First-principles data

crystal & case & functional & remark & mean formation energy per adsorbate (7.0 per nm², against PH3(g) and H2(g)) [eV] & mean formation energy per adsorbate (8.0 per nm², against PH3(g) and H2(g)) [eV] \\
\hline
NiAl(100)-Al surface carrying an atomic P adlayer & lateral cell area: 1.0 nm² & RPBE//rev-vdW-DF2 & not checked against measurements; lies above a mixture of thinner and denser layers in rev-vdW-DF2 & -0.86 & -0.71 \\